Simulation summary

crystal	system	theory	remark	result
elementary step MoO(C2H5)Cl2* + H* → MoOCl2* + C2H6* on Mo(110)	-	rev-vdW-DF2	this method puts whole depositions too far uphill	reaction energy (each species adsorbed separately) 0.48 eV
H loss from CH3CH2C* to give CH3CHC* and H* on the Si-terminated (10-11) facet of hexagonal-phase MoSi2	-	optB88-vdW//rev-vdW-DF2	not checked against measurements	reaction energy (each species adsorbed separately) -0.21 eV
decomposition of surface-bound CH3C(CH3)O to surface-bound CH3CCH3 and oxygen adatom on W(110)	-	rev-vdW-DF2	not checked against measurements	reaction energy (each species adsorbed separately) -1.27 eV
the reaction CH3CH(CH3)CH(CH3)CH3* → CH3CH(CH3)C(CH3)CH3* + H* on Ru(0001)	-	optB88-vdW//rev-vdW-DF2	not checked against measurements	reaction energy (each species adsorbed separately) 0.25 eV
amorphous TiO2 with 4.1 OH per nm²	reaction O-H* + Ru(EtCp)(dmpd) → O-Ru(EtCp)* + Hdmpd (Ru(EtCp)(dmpd) = (2,4-dimethylpentadienyl)(ethylcyclopentadienyl)ruthenium), 1.46 nm² cell	r2SCAN+rVV10	not checked against measurements; one patch of a glass that a learned potential made	reaction energy (from the separated reactants to the adsorbed products) -1.35 eV; reaction energy (from the separated reactants to the separated products) 0.59 eV; desorption energy of the gaseous product 1.94 eV
reaction SiH2N(CH3)2* → N(CH3)2* + SiH2* on Si-terminated IrSi(011) (axes b < a < c)	-	r2SCAN+rVV10//rev-vdW-DF2	not checked against measurements	reaction energy (each species adsorbed separately) 0.46 eV
bare TiN(100)	reaction RuO4 → RuO3* + O* at a full inhibitor layer of pyridine (bound by pyridine → C5H4N* + ½ H2; 4.5 per nm²), 1.78 nm² cell	rev-vdW-DF2//r2SCAN+rVV10	not checked against measurements; its electronic state is in doubt; other bonds change too	reaction energy (from the separated reactants to the adsorbed products) -5.06 eV
OH-terminated amorphous SiO2 (4.1 OH/nm²)	reaction O-H* + O-SiCl3* → (O)2SiCl2* + HCl (later ligand exchange; following O-H* + SiCl4 → O-SiCl3* + HCl; the grafted Si is bonded to one O of the surface), slab model with a 1.45 nm² lateral cell	rev-vdW-DF2//r2SCAN+rVV10	not checked against measurements; one patch of a glass that a learned potential made	reaction energy (to the separated products) 0.35 eV; reaction energy (to the adsorbed products, before desorption) 0.13 eV; desorption energy of the gaseous product 0.22 eV
elementary step CH3CHCH2* → CH3CHCH* + H* at the Co/Si-terminated (100) surface of CoSi	-	rev-vdW-DF2	not checked against measurements	reaction energy (each species adsorbed separately) 0.10 eV
bare Rh(111)	reaction W(CO)5* → W(CO)4* + CO* (further dissociation; following W(CO)6 → W(CO)5* + CO*; the grafted W is bonded to four Rh of the surface), 0.99 nm² cell	RPBE//r2SCAN+rVV10	not checked against measurements; its electronic state is in doubt; r2SCAN+rVV10's magnetism here may be an artefact; the reference surface isn't in its lowest form	reaction energy -0.43 eV
decomposition of surface-bound SiF2 to surface-bound SiF and fluorine adatom on Ir(211)	-	r2SCAN+rVV10//rev-vdW-DF2	not checked against measurements	reaction energy (each species adsorbed separately) -0.15 eV
amorphous WO3 with 4.1 × 10¹⁴ OH/cm² (model of W native oxide)	reaction Hf(MeCp)2Me2 → Hf(MeCp)2Me* + Me* (Hf(MeCp)2Me2 = dimethylbis(methylcyclopentadienyl)hafnium), 1.46 nm² of surface per supercell	optB88-vdW//r2SCAN+rVV10	not checked against measurements; one patch of a glass that a learned potential made	reaction energy (from the separated reactants to the adsorbed products) -1.53 eV
the reaction CHCHCH* → CHCHC* + H* on Si-terminated C54-TiSi2(111)	-	optB88-vdW//rev-vdW-DF2	not checked against measurements	reaction energy (each species adsorbed separately) 0.45 eV
dissociation of adsorbed Mo(NH)I into adsorbed Mo(NH) and I on Mo/N-terminated β-Mo2N(001)	-	r2SCAN+rVV10//rev-vdW-DF2	this method puts whole depositions too far uphill; the program warned about an electronic state	reaction energy (each species adsorbed separately) 0.36 eV
TiI4(ads) → TiI3(ads) + I(ads) on Al-terminated γ-TiAl(110)	-	optB88-vdW//rev-vdW-DF2	this method puts whole depositions too far uphill; an adsorbed state has a lower form, perhaps behind a barrier	reaction energy (each species adsorbed separately) -1.33 eV
amorphous Zr2Al2O7	reaction Zr-O + H2O → Zr-OH + H-O of one molecule with one Zr-O bond, lowest found in a search over such bonds	rev-vdW-DF2 on r2SCAN+rVV10 geometries	the same calculation in r2SCAN+rVV10 missed its lab check on reaction energies; a learned potential made the glass; the search is unsure in glasses with a metal	reaction energy (from the free gas and the empty glass, negative if favourable) -0.80 eV